{"formula": "bare TiN(100)", "case": "MoCl5 adsorbed on a full inhibitor layer of 2,2,6,6-tetramethyl-3,5-heptanedione (enol) (bound by Hthd → C11H19O2* + ½ H2; 1.7 per nm²), less one molecule per cell,, 1.78 nm² cell", "xc": "r2SCAN+rVV10", "remark": "not checked against measurements; its electronic state is in doubt", "molecular ΔE_ads (negative for binding) [eV]": -6.71}
{"formula": "SiOCH model surface of methylated a-SiO2 (2.8 Si-CH3/nm², 1.4 OH/nm²)", "case": "bis(1-dimethylamino-2-propoxo)nickel adsorbed on a full inhibitor layer of (dimethylamino)trimethylsilane (bound by SiMe3(NMe2) + H* → SiC3H9* + C2H7N; 0.7 per nm²), 1.45 nm² surface unit cell", "xc": "HSE06-D3(BJ)//r2SCAN+rVV10", "remark": "not checked against measurements; one patch of a glass that a learned potential made; the slab may have a lower form", "molecular ΔE_ads (negative for binding) [eV]": -0.97}
{"formula": "amino-functionalized HfO2(001) (monoclinic phase, μ-NH2 coverage 3.8/nm², μ-OH coverage 3.8/nm²)", "case": "RuO4 adsorbed, 1.06 nm² surface unit cell", "xc": "r2SCAN+rVV10", "remark": "not checked against measurements; includes a rearrangement of the surface; the slab has a lower form", "molecular ΔE_ads (negative for binding) [eV]": -0.94}
{"formula": "W(110) (clean surface)", "case": "H2O adsorbed on a full inhibitor layer of octylphosphonic acid (bound by OctPO3H2 → PC8H18O3* + ½ H2; 5.4 per nm²), 1.48 nm² surface unit cell", "xc": "RPBE//r2SCAN+rVV10", "remark": "r2SCAN+rVV10 missed its lab check on layers' densities and losses", "molecular ΔE_ads (negative for binding) [eV]": 0.50}
{"formula": "Cu(111) (clean surface)", "case": "triethylaluminium adsorbed on a full inhibitor layer of butanethiol (bound by BuSH → C4H9S* + ½ H2; 6.1 per nm²), 1.48 nm² surface unit cell", "xc": "rev-vdW-DF2//r2SCAN+rVV10", "remark": "not checked against measurements", "molecular ΔE_ads (negative for binding) [eV]": -0.46}
{"formula": "Ru(0001) (clean surface)", "case": "(cyclopentadienyl)tris(dimethylamido)hafnium adsorbed on a full inhibitor layer of 1-octanethiol (bound by OctSH → C8H17S* + ½ H2; 5.7 per nm²), less one molecule per cell,, 1.57 nm² surface unit cell", "xc": "rev-vdW-DF2//r2SCAN+rVV10", "remark": "not checked against measurements; the reference layer relaxed to a lower form", "molecular ΔE_ads (negative for binding) [eV]": -0.54}